Calculated properties

monoclinic ScCsGeS₃ (P2₁/m)
functional: HSE06
theoretical band gap: 1.77 eV